Computed values

Crystal	Symmetry	Theory	Direction-averaged hole mass m_h (harmonic mean) [m₀]
In2BP3	I-4m2	r²SCAN	0.194